DFT results

Within HSE06, with r2SCAN's spin-orbit correction, RbNbS2 (P-6m2) (wavelength: 850, thickness: 1500, diameter: 20, bias: 2, gap: HSE06, bands: hse06) is found to have a calculated absorber energy bandgap (Eg) in the photodiode of 1.03 eV. Tl2HgS4 (I-4, #82) (wavelength: 940, thickness: 800, diameter: 10, bias: 2.8, gap: HSE06, bands: hse06) was studied in HSE06, with r2SCAN's spin-orbit correction, where its calculated absorber energy bandgap (Eg) in the photodiode equals 1.13 eV.